{"compound": "ordered Ba₀.₅Sr₀.₅TiO₃", "space_group": "#123", "system": "(100)-plane biaxial strain: +2.4%, cell clamped out of plane", "method": "PBEsol", "softest optical mode frequency at q = 0 (negative if unstable) [1/cm]": -248.1, "mean high-frequency relative permittivity": 6.654, "orientationally averaged refractive index in the long-wavelength limit": 2.579, "experiment": "Ba0.5Sr0.5TiO3 (alloy, Pm-3m): electronic permittivity = 5.37 (298 K, square of refractive index, film deposited at 0% OMR, refractive index squared), refractive index = 2.37 (film, at 600 nm, 298 K)"}